Computed values

crystal	symmetry	system	method	remark	result
Pt₃Ga	-	film with its surfaces parallel to the (101) planes, thickness: approx. 9 Å	EV93	-	DOS within ~0.2 eV of EF 0.714 states/eV per atom
LaRh2	P63/mmc	(10-10) surface, 9.3 Å film	PBEsol	-	DOS within ~0.2 eV of EF 0.933 states/eV per atom
CdSn4Te5	I4	(110) surface, 13.9 Å film	PBEsol	-	DOS within ~0.2 eV of EF 0.112 states/eV per atom
Mg₂NbPd₃	P4/mmm, #123	-	SG4	-	DOS within ~0.2 eV of EF 0.413 states/eV per atom
Hf₂Zr₃C₂N₃	I4/mmm, #139	-	r2SCAN	-	DOS within ~0.2 eV of EF 0.238 states/eV per atom
Sc4Pt2AgZn	R-3m	(11-20) surface, 11.6 Å film	PBEsol	-	DOS within ~0.2 eV of EF 0.736 states/eV per atom
Rb₂TcCl₂I₄	C2/m, #12	(110) surface, film thickness 18.3 Å	LDA	-	DOS within ~0.2 eV of EF 1.415 states/eV per atom
ordered Ta₀.₅Nb₀.₅Mo	Cmm2, #35	(010) surface, film thickness 4.6 Å	r2SCAN	-	DOS within ~0.2 eV of EF 1.149 states/eV per atom
La₄PdZn	P4/mcc, #124	(101) surface, film thickness 9.3 Å	HSE06	-	DOS within ~0.2 eV of EF 0.908 states/eV per atom
Fe₅Co	P3̄m1, #164	-	r2SCAN	-	DOS within ~0.2 eV of EF 0.585 states/eV per atom; spin polarisation near the Fermi level -58.86 %; largest single-site spin moment (m_max) 2.831 μB
Ag₄Al₃	R3̄m, #166	-	PBEsol	-	DOS within ~0.2 eV of EF 0.260 states/eV per atom
TaNb2W8	C2/m	(001) surface, 13.7 Å film	N12	-	DOS within ~0.2 eV of EF 0.746 states/eV per atom
Sc2Al3Ge2	C2/m	-	PBEsol	-	DOS within ~0.2 eV of EF 0.321 states/eV per atom
La₆AlTe₂	P6̄2m, #189	(101̄0) surface, film thickness 14.9 Å	r2SCAN+D3(BJ)-ATM	-	DOS within ~0.2 eV of EF 1.224 states/eV per atom
LaYIrGa	-	film with its surfaces parallel to the (010) planes, roughly 10 angstroms thick, using the ordered phase's crystallographic axes, outermost gallium atoms replaced by indium	HSE06	-	DOS within ~0.2 eV of EF 0.556 states/eV per atom
NiAgAl₃	R3m, #160	(112̄0) surface, film thickness 7.1 Å	BEEF-vdW	doubtful	DOS within ~0.2 eV of EF 0.495 states/eV per atom
MgHfZn	P4/nmm	(100) surface, 9.6 Å film	HSE06	-	DOS within ~0.2 eV of EF 0.459 states/eV per atom
Rh₃Al	I4/mmm, #139	(100) surface, film thickness 5.7 Å	PBEsol	-	DOS within ~0.2 eV of EF 1.184 states/eV per atom
Ti₄RuAg	P4/mmm, #123	(110) surface, film thickness 8.5 Å	HSE06	-	DOS within ~0.2 eV of EF 0.593 states/eV per atom
MgLaPd₂Ge₂	-	film with its surfaces parallel to the (101̄0) planes, thickness t ≈ 8 Å (ordered-cell indices)	HSE06	-	DOS within ~0.2 eV of EF 0.389 states/eV per atom
ScZnIn	P6₃mc, #186	-	r2SCAN	-	DOS within ~0.2 eV of EF 0.213 states/eV per atom
MnAl	Pm3̄m, #221	(110) surface, film thickness 14.4 Å	PBEsol	-	DOS within ~0.2 eV of EF 0.920 states/eV per atom; spin polarisation near the Fermi level -62.23 %; largest single-site spin moment (m_max) 2.623 μB
Sc₃Sb₂S	P3̄m1, #164	(112̄0) surface, film thickness 5.9 Å	HSE06	-	DOS within ~0.2 eV of EF 0.323 states/eV per atom
IrRh2Pt	P4/mmm	(110) surface, 9.6 Å film	HSEsol+SOC	-	DOS within ~0.2 eV of EF 0.869 states/eV per atom
Rh₂Ga₂Ge	P3̄m1, #164	(101̄0) surface, film thickness 3.6 Å	PBEsol	-	DOS within ~0.2 eV of EF 0.676 states/eV per atom
FeCo₅	P6̄2m, #189	(101̄0) surface, film thickness 7.4 Å	PBEsol	-	DOS within ~0.2 eV of EF 0.984 states/eV per atom; spin polarisation near the Fermi level -66.19 %; largest single-site spin moment (m_max) 2.491 μB
Y₆AsN₂S₂	C2/m, #12	(110) surface, film thickness 5.3 Å	r2SCAN+D3(BJ)	-	DOS within ~0.2 eV of EF 0.820 states/eV per atom
CsCo₂P₂	I4/mmm, #139	(100) surface, film thickness 5.5 Å	PBEsol	doubtful	DOS within ~0.2 eV of EF 0.909 states/eV per atom
MgPd₂Ag₆	C2/m, #12	-	r2SCAN	-	DOS within ~0.2 eV of EF 0.267 states/eV per atom
Sr₃Ni₃Ga₄	R3m, #160	(112̄0) surface, film thickness 5.1 Å	PBEsol	-	DOS within ~0.2 eV of EF 0.887 states/eV per atom
LuPtAl	Pnma	(010) surface, 8.7 Å film	r2SCAN+SOC	-	DOS within ~0.2 eV of EF 0.499 states/eV per atom
Pt₄B	R3̄m, #166	(0001) surface, film thickness 21.0 Å	r2SCAN+SOC	-	DOS within ~0.2 eV of EF 0.665 states/eV per atom